Simulation summary

orthorhombic PbAg2GeO4 in I222, #23 (at 12 GPa) was studied in r²SCAN, where its CBM effective mass equals 0.70 mₑ.

LuAgMo2O8 in P-3m1 was studied in DD-r²SCANH, where its calculated direct band gap equals 6.547 eV. Measurements on LuAgMo2O8 (scheelite-type, I41/a) find a band gap of 3.08 eV.

rhombohedral La2CdPtO6 in R-3, #148 (-2.4% axial strain in the [1-100] direction) was studied in evGW@r²SCAN, where its calculated direct band gap equals 4.051 eV.

Within PBEsol+D3(BJ), orthorhombic carbon dioxide (CO2) in Pbcn, #60 (at 3 GPa) (remark: doubtful) is found to have a hole eff. mass (directional harmonic avg.) of 2.507 mₑ.

Within WC, rhombohedral CsICl6 in R-3, #148 is found to have an onset energy of strong light absorption (abs. coeff. 10/μm) of 2.639 eV, a reflectivity at 589 nm of 19.04 %, a refractive index at 589 nm of 2.548, a k at 589 nm of 0.000, a refractive index at 193 nm of 1.292 and a k at 193 nm of 0.004.

Within HSE06, Pb2CdTe3 in I4/mmm is found to have a calculated band gap of 0.00 eV.

trigonal Ga2B4N5Sb in P3m1, #156 was studied in LDA, where its N(E) within ~0.4 eV of EF equals 0.191 states/eV per atom.

Within BEEF-vdW, orthorhombic Zr2Ru3PdSi2Ge in Amm2, #38 (remark: doubtful: the average over energy may be far from the value at the Fermi level itself, and can even change the other way) is found to have a N(E) within ~0.2 eV of EF of 0.684 states/eV per atom.

Within SevenNet-0 (machine-learned potential), cubic ZrFe2Ge in Fm-3m, #225 is found to have a speed of sound (longitudinal, polycrystalline) of 5.080 km/s, an aggregate shear-wave velocity VS of 1.827 km/s and a Debye temperature from elastic constants of 257.2 K.

monoclinic Ni2VPO7 in Cm, #8 (magnetic ordering: UUD) was studied in r²SCAN, where its net magnetization equals 0.12 μB/atom.

Within WC, orthorhombic AuSbTe2 in Cmmm, #65 is found to have a calculated band gap of 0.00 eV.

Within r²SCAN, D03 triiron aluminide is found to have a N(E) within ~0.2 eV of EF of 0.945 states/eV per atom, an average Fermi velocity of 3.041 10⁵ m/s, a spin polarization ratio near the Fermi energy of -64.78 % and a highest spin moment of any atom of 2.666 Bohr magnetons. Measurements on Fe3Al (Fm-3m) find an ordered moment of 2.14 μB (D03, for Fe, the other Fe site, not Fe1).